Simulation summary

formula & space group & system & theory & substitution energy [eV] \\
\hline
HfInMn$_{4}$ & F$\bar{4}$3m & titanium-on-hafnium substitution (Ti$_{Hf}$), 1 out of 4 & PBEsol & 0.01 \\
At$_{4}$Au$_{2}$Zn & P$\bar{4}$2m & indium-on-zinc substitution (In$_{Zn}$), 1 out of 4 & r2SCAN+D3(BJ)-ATM & 0.65 \\